hybrid DFT (HSE06) run on Nb5Cu [P4/mmm] finished: density of states within about 0.2 eV of the Fermi level = 0.834 states/eV per atom
SCAN+rVV10 run on Ti₄CoCu [P4/mmm, tetragonal], -0.5% biaxial strain parallel to (110) finished: density of states within about 0.2 eV of the Fermi level = 0.578 states/eV per atom, spin polarisation near the Fermi level = -1.15 %, largest spin moment on one atom = 1.128 μB
DFT-PBEsol run on Mn₂ZnC [R3̄m, rhombohedral] finished: density of states within about 0.2 eV of the Fermi level = 0.613 states/eV per atom, mean Fermi velocity = 2.363 10⁵ m/s, spin polarisation near the Fermi level = 8.98 %, largest spin moment on one atom = 1.943 μB
SCAN run on YPb₃ [Pm3̄m, cubic], lattice parameters set to CaPb₃ values (remark: doubtful) finished: density of states within about 0.2 eV of the Fermi level = 0.497 states/eV per atom, mean Fermi velocity = 6.518 10⁵ m/s
DFT (LDA) run on CsGa6 [Pm-3m] finished: density of states within about 0.2 eV of the Fermi level = 0.406 states/eV per atom
MGGAC run on Ti5In3 [Cmmm] finished: density of states within about 0.2 eV of the Fermi level = 1.025 states/eV per atom
r²SCAN+rVV10 run on 1T-silicon ditelluride, +3% strain along the [112̄0] axis, no transverse cell relaxation finished: density of states within about 0.2 eV of the Fermi level = 0.415 states/eV per atom, mean Fermi velocity = 4.602 10⁵ m/s
DFT-PBEsol run on Hf₃B₄ [Immm, orthorhombic], at 10 GPa (remark: doubtful: the average over energy may be far from the value at the Fermi level itself, and can even change the other way) finished: density of states within about 0.2 eV of the Fermi level = 0.380 states/eV per atom
DFT (LDA) run on ZrTa₃C₄ [Pm3̄m, cubic] finished: density of states within about 0.2 eV of the Fermi level = 0.294 states/eV per atom
GW (G₀W₀@PBE) run on L12 TiAl3 [Pm-3m], -2% uniaxial strain along [110] finished: density of states within about 0.2 eV of the Fermi level = 0.605 states/eV per atom, mean Fermi velocity = 5.251 10⁵ m/s
r²SCAN+D3(BJ) run on TiPt₂S₃Se₃ [P3m1, trigonal] finished: density of states within about 0.2 eV of the Fermi level = 0.098 states/eV per atom, shear modulus (Hill average) = 30.27 GPa, Young's modulus (Hill average) = 74.12 GPa, elastic constant C11 = 165.7 GPa, elastic constant C12 = 46.81 GPa, elastic constant C13 = 22.06 GPa
DFT (r2SCAN) run on In [Im-3m] finished: density of states within about 0.2 eV of the Fermi level = 0.437 states/eV per atom, mean Fermi velocity = 15.88 10⁵ m/s, elastic constant C11 = 37.56 GPa, elastic constant C12 = 42.54 GPa, elastic constant C44 = 6.81 GPa
hybrid DFT (HSE06) run on Sc₅Zn₄Al [P4/mmm, tetragonal] finished: density of states within about 0.2 eV of the Fermi level = 0.508 states/eV per atom, shear modulus (Hill average) = 53.29 GPa, Young's modulus (Hill average) = 130.5 GPa, elastic constant C11 = 118.0 GPa, elastic constant C12 = 57.41 GPa, elastic constant C13 = 62.02 GPa
DFT-PBEsol run on PdAuAl₂ [P3̄m1, trigonal], lattice parameters set to PdAuIn₂ values finished: density of states within about 0.2 eV of the Fermi level = 0.455 states/eV per atom, mean Fermi velocity = 8.289 10⁵ m/s, shear modulus (Hill average) = 15.98 GPa, Young's modulus (Hill average) = 42.24 GPa, elastic constant C11 = 48.40 GPa, elastic constant C12 = 25.82 GPa
WC run on Ta₂Ga [I4/mmm, tetragonal] finished: density of states within about 0.2 eV of the Fermi level = 0.789 states/eV per atom, mean Fermi velocity = 3.224 10⁵ m/s
r²SCAN+SOC run on ZrRu₅Si₄ [P4/mmm, tetragonal] finished: density of states within about 0.2 eV of the Fermi level = 0.363 states/eV per atom
WC run on SrLa4Mg [P4/mmm] finished: density of states within about 0.2 eV of the Fermi level = 1.221 states/eV per atom, shear modulus (Hill average) = 14.51 GPa, Young's modulus (Hill average) = 36.93 GPa, elastic constant C11 = 45.56 GPa, elastic constant C12 = 8.91 GPa, elastic constant C13 = 24.54 GPa
SOGGA run on Ti₂IrPtNi₂Ga₂ [P4̄m2, tetragonal] finished: density of states within about 0.2 eV of the Fermi level = 0.853 states/eV per atom
DFT (r2SCAN) run on Cu₆BiSn [P6̄m2, hexagonal] finished: density of states within about 0.2 eV of the Fermi level = 0.267 states/eV per atom
DFT-PBEsol run on MgHgPt₃Si [R3m, rhombohedral] finished: density of states within about 0.2 eV of the Fermi level = 0.190 states/eV per atom
DFT-PBEsol run on LiScNbCoCu₂Al₃ [Pm, monoclinic] finished: density of states within about 0.2 eV of the Fermi level = 0.755 states/eV per atom, shear modulus (Hill average) = 38.91 GPa, Young's modulus (Hill average) = 104.2 GPa, Poisson's ratio (Hill average) = 0.339, longitudinal speed of sound in a polycrystal = 5.588 km/s, transverse speed of sound in a polycrystal = 2.760 km/s
r²SCAN+SOC run on Ta₂Mo₅ [C2/m, monoclinic] finished: density of states within about 0.2 eV of the Fermi level = 0.466 states/eV per atom
r²SCAN+rVV10 run on Ti₅Fe₄Ni [P4/mmm, tetragonal] finished: density of states within about 0.2 eV of the Fermi level = 0.661 states/eV per atom
OFR2 run on Cr3Co [Pm-3n] finished: density of states within about 0.2 eV of the Fermi level = 1.218 states/eV per atom, spin polarisation near the Fermi level = -12.80 %, largest spin moment on one atom = 0.967 μB
DFT-PBEsol run on Fe₂Pd₅Ni₃ [C2/m, monoclinic] finished: density of states within about 0.2 eV of the Fermi level = 0.964 states/eV per atom, spin polarisation near the Fermi level = -67.43 %, largest spin moment on one atom = 3.018 μB
r²SCAN+D3(BJ) run on AgCu3Zn4 [P4/mmm], +1.5% uniaxial strain along [001], other dimensions held finished: density of states within about 0.2 eV of the Fermi level = 0.238 states/eV per atom, energy relative to the unstrained cell = 1.446 meV/atom, uniaxial stress, positive in tension = 2.270 GPa
SCAN run on HfMoN₂ [P6̄m2, hexagonal], -2.25% biaxial strain parallel to (101̄0) finished: density of states within about 0.2 eV of the Fermi level = 0.361 states/eV per atom
WC run on MgCoSn [P4/nmm], on the lattice of MgCoGe finished: density of states within about 0.2 eV of the Fermi level = 0.460 states/eV per atom
DFT (r2SCAN) run on W2Mn4GeSi [P4/mmm] finished: density of states within about 0.2 eV of the Fermi level = 0.293 states/eV per atom, shear modulus (Hill average) = 129.6 GPa, Young's modulus (Hill average) = 336.0 GPa, elastic constant C11 = 454.1 GPa, elastic constant C12 = 184.8 GPa, elastic constant C13 = 174.0 GPa
DFT (r2SCAN) run on CaZnSi [P6₃/mmc, hexagonal] finished: density of states within about 0.2 eV of the Fermi level = 0.203 states/eV per atom
DFT (r2SCAN) run on Nb₄VCo₅ [P4/mmm, tetragonal] finished: density of states within about 0.2 eV of the Fermi level = 0.995 states/eV per atom
hybrid DFT (HSE06) run on Sc3CoPb3Ge2 [P-62m] finished: density of states within about 0.2 eV of the Fermi level = 0.547 states/eV per atom, spin polarisation near the Fermi level = -4.95 %, largest spin moment on one atom = 1.816 μB